aqueous conversion of [Bi(C6H4O2)(H2O)3]⁺ (roughly square pyramidal, singlet, ligand bound by 2 phenolic O) to [Bi(C6H4O2)(H2O)5]⁺ (pentagonal bipyramidal, singlet, ligand bound by 2 phenolic O), balanced by liquid water; ligand, in any protonation state: catecholate | ωB97M-V/SMD//B3LYP-D4 with no outer waters (remark: not checked against measurements) | ΔG° at 25 °C: 6.2 kJ mol⁻¹
aqueous conversion of [Ga(NH3)3(OH)(H2O)2]²⁺ (octahedral, singlet) to [Ga(NH3)3(OH)(H2O)]²⁺ (trigonal bipyramidal, singlet), reaction balanced with liquid water | r2SCAN-D4/SMD//B3LYP-D4 with no outer waters (remark: not checked against measurements) | ΔG° at 25 °C: 1.9 kJ mol⁻¹
aqueous conversion of [Fe(CN)(H2O)5]⁺ (octahedral, quintet, ligand bound by 1 C) to [Fe(CN)(H2O)4]⁺ (trigonal bipyramidal, quintet, ligand bound by 1 C), balanced by liquid water; ligand, in any protonation state: cyanide | ωB97M-V/SMD//B3LYP-D4 with no outer waters (remark: not checked against measurements) | ΔG° at 25 °C: 12.9 kJ mol⁻¹
aqueous conversion of [Co(OH)2(H2O)4]⁺ (octahedral, singlet) to [Co(OH)2(H2O)3]⁺ (trigonal bipyramidal, quintet), reaction balanced with liquid water | LC-ωPBE-D3(BJ)/SMD//B3LYP-D4 with no outer waters (remark: not checked against measurements) | ΔG° at 25 °C: -4.7 kJ mol⁻¹
aqueous conversion of [Sb(C3H2O4)(OH)(H2O)2] (square pyramidal, singlet, ligand bound by 2 carboxyl O) to [Sb(C3H3O4)(OH)2(H2O)] (seesaw, singlet, ligand bound by 1 carboxyl O, protonated at carboxyl O), balanced by liquid water; ligand, in any protonation state: malonate | ωB97M-V/SMD//B3LYP-D4 with 12 explicit outer waters and a learned potential's vibrations (remark: not checked against measurements; unsure by about 10 kJ/mol) | ΔG° at 25 °C: 7.0 kJ mol⁻¹
aqueous conversion of [Zn(C2H4O7P2)(H2O)3]²⁻ (distorted trigonal bipyramidal, singlet, ligand bound by 2 phosphoryl O, protonated at alcohol O) to [Zn(C2H5O7P2)(OH)(H2O)2]²⁻ (tetrahedral, singlet, ligand bound by 1 phosphoryl O, protonated at alcohol O and phosphoryl O), balanced by liquid water; ligand, in any protonation state: 1-hydroxyethane-1,1-diphosphonate | LC-ωPBE-D3(BJ)/SMD//B3LYP-D4 with no outer waters (remark: not checked against measurements) | ΔG° at 25 °C: 6.4 kJ mol⁻¹
aqueous conversion of [ZrF3(H2O)5]⁺ (distorted square antiprismatic, singlet) to [ZrF3(H2O)4]⁺ (capped trigonal prismatic, singlet), reaction balanced with liquid water | PBE0-D3(BJ)/SMD//B3LYP-D4 with no outer waters (remark: not checked against measurements) | ΔG° at 25 °C: -15.0 kJ mol⁻¹
the aqueous conversion of [Cu(C4H13N3)(H2O)]⁺ (roughly tetrahedral, singlet, ligand bound by 3 amine N) to [Cu(C4H13N3)(H2O)2]⁺ (seesaw, singlet, ligand bound by 2 amine N), balanced by liquid water; ligand, in any protonation state: diethylenetriamine | ωB97M-V/SMD//B3LYP-D4 with no outer waters (remark: not checked against measurements) | ΔG° at 25 °C: 20.5 kJ mol⁻¹
aqueous conversion of [Ni(SO4)(H2O)5] (octahedral, triplet, ligand bound by 1 sulfuryl O) to [Ni(SO4)(H2O)4] (octahedral, triplet, ligand bound by 2 sulfuryl O), balanced by liquid water; ligand, in any protonation state: sulfate | PBE0-D3(BJ)/SMD//B3LYP-D4 with no outer waters (remark: not checked against measurements) | ΔG° at 25 °C: 16.3 kJ mol⁻¹
aqueous conversion of [In(C4H3O4)(OH)(H2O)4]⁺ (octahedral, singlet, ligand bound by 1 carboxyl O, protonated at carboxyl O) to [In(C4H3O4)(OH)(H2O)3]⁺ (octahedral, singlet, ligand bound by 2 carboxyl O, protonated at carboxyl O), balanced by liquid water; ligand, in any protonation state: maleate | ωB97M-V/SMD//B3LYP-D4 with no outer waters (remark: not checked against measurements) | ΔG° at 25 °C: -0.8 kJ mol⁻¹
aqueous conversion of [Cu(HO2)(H2O)4]⁺ (square pyramidal, doublet, ligand bound by 1 O, protonated at O) to [Cu(HO2)(H2O)5]⁺ (octahedral, doublet, ligand bound by 1 O, protonated at O), balanced by liquid water; ligand, in any protonation state: peroxide | LC-ωPBE-D3(BJ)/SMD//B3LYP-D4 with no outer waters (remark: not checked against measurements) | ΔG° at 25 °C: 11.8 kJ mol⁻¹
aqueous conversion of [TaF5(H2O)2] (capped octahedral, singlet) to [TaF5(H2O)] (octahedral, singlet), reaction balanced with liquid water | ωB97M-V/SMD//B3LYP-D4 with no outer waters (remark: not checked against measurements) | ΔG° at 25 °C: -20.0 kJ mol⁻¹
the aqueous conversion of [MoOCl(OH)3(H2O)]⁻ (distorted octahedral, doublet) to [MoOCl(OH)3]⁻ (trigonal bipyramidal, doublet), balanced by liquid water | LC-ωPBE-D3(BJ)/SMD//B3LYP-D4 with no outer waters (remark: not checked against measurements) | ΔG° at 25 °C: -14.5 kJ mol⁻¹
aqueous conversion of [Hf(O2)(OH)3(H2O)2]⁻ (distorted pentagonal bipyramidal, singlet, ligand bound by 2 O) to [Hf(O2)(OH)3(H2O)]⁻ (trigonal prismatic, singlet, ligand bound by 2 O), balanced by liquid water; ligand, in any protonation state: peroxide | LC-ωPBE-D3(BJ)/SMD//B3LYP-D4 with no outer waters (remark: not checked against measurements) | ΔG° at 25 °C: 1.9 kJ mol⁻¹
the aqueous conversion of [Hf(C2H3O2)(OH)3(H2O)3] (capped octahedral, singlet, ligand bound by 1 carboxyl O) to [Hf(C2H3O2)(OH)3(H2O)2] (pentagonal bipyramidal, singlet, ligand bound by 2 carboxyl O), balanced by liquid water; ligand, in any protonation state: acetate | ωB97M-V/SMD//B3LYP-D4 with 12 explicit outer waters and a learned potential's vibrations (remark: not checked against measurements; unsure by about 10 kJ/mol) | ΔG° at 25 °C: 2.0 kJ mol⁻¹
aqueous conversion of [MoO2(C6H5O2)(OH)(H2O)] (distorted octahedral, singlet, ligand bound by 1 phenolic O and 1 phenolic OH, protonated at coordinated phenolic O) to [MoO2(C6H5O2)(OH)] (trigonal bipyramidal, singlet, ligand bound by 1 phenolic O and 1 phenolic OH, protonated at coordinated phenolic O), balanced by liquid water; ligand, in any protonation state: catecholate | r2SCAN-D4/SMD//B3LYP-D4 with no outer waters (remark: not checked against measurements) | ΔG° at 25 °C: 7.6 kJ mol⁻¹
aqueous conversion of [Cu(C3H6NO2)(H2O)4]⁺ (octahedral, doublet, ligand bound by 1 amine N and 1 carboxyl O) to [Cu(C3H6NO2)(H2O)3]⁺ (square pyramidal, doublet, ligand bound by 1 amine N and 1 carboxyl O), balanced by liquid water; ligand, in any protonation state: L-alaninate | ωB97M-V/SMD//B3LYP-D4 with no outer waters (remark: not checked against measurements) | ΔG° at 25 °C: 0.9 kJ mol⁻¹
the aqueous conversion of [Ga(C6H6O7)(H2O)4]⁺ (octahedral, singlet, ligand bound by 1 alcohol O and 1 carboxyl O, protonated at carboxyl O ×2) to [Ga(C6H6O7)(H2O)3]⁺ (octahedral, singlet, ligand bound by 1 alcohol OH and 2 carboxyl O, protonated at carboxyl O and coordinated alcohol O), balanced by liquid water; ligand, in any protonation state: citrate | LC-ωPBE-D3(BJ)/SMD//B3LYP-D4 with no outer waters (remark: not checked against measurements) | ΔG° at 25 °C: -4.4 kJ mol⁻¹
the aqueous conversion of [La(C2H4O7P2)(H2O)5]⁻ (distorted dodecahedral, singlet, ligand bound by 3 phosphoryl O, protonated at alcohol O) to [La(C2H4O7P2)(H2O)4]⁻ (pentagonal bipyramidal, singlet, ligand bound by 3 phosphoryl O, protonated at alcohol O), balanced by liquid water; ligand, in any protonation state: 1-hydroxyethane-1,1-diphosphonate | PBE0-D3(BJ)/SMD//B3LYP-D4 with no outer waters (remark: not checked against measurements) | ΔG° at 25 °C: -9.0 kJ mol⁻¹
aqueous conversion of [Sn(OH)2(H2O)4]²⁺ (octahedral, singlet) to [Sn(OH)2(H2O)5]²⁺ (pentagonal bipyramidal, singlet), reaction balanced with liquid water | r2SCAN-D4/SMD//B3LYP-D4 with no outer waters (remark: not checked against measurements) | ΔG° at 25 °C: 8.3 kJ mol⁻¹
the aqueous conversion of [Ce(NH2O)(H2O)6]²⁺ (distorted dodecahedral, doublet, ligand bound by 1 O on N and 1 amine N) to [Ce(NH2OH)(OH)(H2O)6]²⁺ (square antiprismatic, doublet, ligand bound by 1 O on N, protonated at amine N), balanced by liquid water; ligand, in any protonation state: hydroxylamine | PBE0-D3(BJ)/SMD//B3LYP-D4 with no outer waters (remark: not checked against measurements) | ΔG° at 25 °C: 10.8 kJ mol⁻¹
aqueous conversion of [As(C2O4)(OH)] (trigonal pyramidal, singlet, ligand bound by 2 carboxyl O) to [As(C2HO4)(OH)2] (trigonal pyramidal, singlet, ligand bound by 1 carboxyl O, protonated at carboxyl O), balanced by liquid water; ligand, in any protonation state: oxalate | LC-ωPBE-D3(BJ)/SMD//B3LYP-D4 with no outer waters (remark: not checked against measurements) | ΔG° at 25 °C: 15.4 kJ mol⁻¹
aqueous conversion of [VOF(OH)(H2O)3]⁺ (distorted octahedral, singlet) to [VOF(OH)(H2O)2]⁺ (trigonal bipyramidal, singlet), reaction balanced with liquid water | ωB97M-V/SMD//B3LYP-D4 with no outer waters (remark: not checked against measurements) | ΔG° at 25 °C: 10.9 kJ mol⁻¹
the aqueous conversion of C4H4O4 (singlet, protonated at carboxyl O ×2) to C4H4O4 (singlet, closed by a hydrogen bond from an acidic OH to another of its oxygens, protonated at carboxyl O ×2), ligand, in any protonation state: maleate | PBE0-D3(BJ)/SMD//B3LYP-D4 with no outer waters (remark: not checked against measurements) | ΔG° at 25 °C: -4.3 kJ mol⁻¹